Calculated properties

We ran r2SCANh on Cd4Te3Se (Pmm2) and found that its calculated band gap is 1.48 eV. We ran r2SCAN+rVV10 on ZnXe7I8F56 (#12) and found that its E_form is -1.48 eV/atom. When Tl2SnAs2O6 (#164) is calculated with r2SCAN+rVV10, the V/N is 16.6 Å³ per atom. We ran r2SCAN meta-GGA on Co21Sn2B6 (#225) (face: (1 0 0)) and found that its minimum surface energy among terminations of the (100) plane is 1.65 J/m2.